W2C in P-31m, #162, +1.5% (0001) biaxial strain | LDA | density of states within about 0.2 eV of the Fermi level 0.591 states/eV per atom
InGaGe in P63/mmc, on the lattice of InAlGe | PBE+D3 (remark: doubtful) | density of states within about 0.2 eV of the Fermi level 0.382 states/eV per atom
NiAs-type MoN | MS2 | density of states within about 0.2 eV of the Fermi level 0.878 states/eV per atom | mean Fermi velocity 3.449 10⁵ m/s
ReMnSr2Sb4 in I-4m2, #119, in the Sr2MnReBi4 lattice | GGA-PBE | density of states within about 0.2 eV of the Fermi level 0.528 states/eV per atom | spin polarisation near the Fermi level -20.49 % | largest spin moment on one atom 3.326 μB
PtCoFe2B2 in Cm, #8 | GGA-PBE | density of states within about 0.2 eV of the Fermi level 0.831 states/eV per atom | spin polarisation near the Fermi level -45.57 % | largest spin moment on one atom 2.220 μB
VMnC in I-4m2 | GGA-PBEsol | density of states within about 0.2 eV of the Fermi level 0.828 states/eV per atom
Ti2ZrMoC4 in C2/m, -0.5% biaxial strain in the (001) plane | GGA-PBEsol | density of states within about 0.2 eV of the Fermi level 0.344 states/eV per atom
ReSnSe4 in P2/m, #10, at 0.5 gigapascals | r²SCAN+rVV10 | density of states within about 0.2 eV of the Fermi level 0.482 states/eV per atom | spin polarisation near the Fermi level -15.84 % | largest spin moment on one atom 0.647 μB
Fe7Co in Im-3m | LDA (remark: doubtful) | density of states within about 0.2 eV of the Fermi level 1.033 states/eV per atom
ReHfBa2O6 in P4/mmm, #123, strained +3.38% in shear between [110] and [001] | PW91 | density of states within about 0.2 eV of the Fermi level 0.263 states/eV per atom | energy relative to the unstrained cell 4.245 meV/atom | shear stress 2.883 GPa
NiFeRu2 in C2/m, #12, (001) biaxial strain, ε∥ = +2.4%, ε⊥ = 0 | GGA-PBEsol | density of states within about 0.2 eV of the Fermi level 1.237 states/eV per atom | mean Fermi velocity 3.354 10⁵ m/s | spin polarisation near the Fermi level -6.97 % | largest spin moment on one atom 2.280 μB | mean in-plane stress, positive in tension 12.57 GPa
Mo2P3F3 in Cmmm, #65, at 6 gigapascals | r²SCAN | density of states within about 0.2 eV of the Fermi level 0.373 states/eV per atom
Heusler SnMnNi2 | GGA-PBEsol | density of states within about 0.2 eV of the Fermi level 0.660 states/eV per atom | mean Fermi velocity 4.401 10⁵ m/s | spin polarisation near the Fermi level -27.68 % | shear modulus (Hill average) 40.02 GPa | Young's modulus (Hill average) 111.0 GPa | elastic constant C11 175.6 GPa
Sn2NaAs2 in R-3m, #166, +1% (0001) biaxial strain | GGA-PBEsol | density of states within about 0.2 eV of the Fermi level 0.339 states/eV per atom | energy relative to the unstrained cell 1.653 meV/atom | mean in-plane stress, positive in tension 0.979 GPa
NaTiNBr in R3m, +3% biaxial strain in the (0001) plane | GGA-PBEsol (remark: doubtful) | density of states within about 0.2 eV of the Fermi level 0.344 states/eV per atom | spin polarisation near the Fermi level 87.08 %
Sn4SiGe3 in Cm, #8, -1.5% (001) biaxial strain | PW91 | density of states within about 0.2 eV of the Fermi level 0.109 states/eV per atom | energy relative to the unstrained cell 3.899 meV/atom | mean in-plane stress, positive in tension -1.432 GPa
ZnPtCd2 in P4/mmm, #123, -1.2% (001) biaxial strain | GGA-PBE | density of states within about 0.2 eV of the Fermi level 0.341 states/eV per atom | mean Fermi velocity 9.748 10⁵ m/s
WPtO4 in Cmmm | GGA-PBEsol | density of states within about 0.2 eV of the Fermi level 0.387 states/eV per atom
gamma′-Co3Ta | r²SCAN+rVV10 | density of states within about 0.2 eV of the Fermi level 0.699 states/eV per atom | mean Fermi velocity 3.047 10⁵ m/s
TiTaN2 in P-6m2, #187 | GGA-PBEsol | density of states within about 0.2 eV of the Fermi level 0.635 states/eV per atom | mean Fermi velocity 2.588 10⁵ m/s
AlGa3PSb3 in P3m1, #156 | LDA | density of states within about 0.2 eV of the Fermi level 0.062 states/eV per atom
MoNbSSe3 in P3m1, #156, uniaxial [1-100] strain of +2% | PBE+D3(BJ) | density of states within about 0.2 eV of the Fermi level 0.467 states/eV per atom | energy relative to the unstrained cell 3.485 meV/atom | uniaxial stress, positive in tension 3.004 GPa
NbZrSi2 in Immm, #71 | r²SCAN | density of states within about 0.2 eV of the Fermi level 0.420 states/eV per atom | mean Fermi velocity 6.315 10⁵ m/s
TaZrYLu in Pmm2, #25, at 4 gigapascals | GGA-PBE | density of states within about 0.2 eV of the Fermi level 0.973 states/eV per atom | mean Fermi velocity 2.559 10⁵ m/s